Calculated properties

formula, system, theory, remark, isotropic component of the ¹⁷⁷Hf hyperfine tensor [MHz], axial part (A∥ − A_iso)/2 of the ¹⁷⁷Hf hyperfine tensor [MHz]
monoclinic hafnium(IV) oxide, "V_O-V_O associate, charge +1, spin 1/2, on the O site with 4 Hf at a mean 2.20 Å and the O site with 3 Hf at a mean 2.08 Å, about C1 symmetry, nucleus: Hf with 6 O at 2.03 to 2.23 Å, 5.19 Å from the atom with the most spin", DD-PBE0 on HSE06 geometries, "hardly checked against measurements for such a metal; the orbital term is left out, and may be large; the isotropic part lacks core polarization", 12.2, 1.80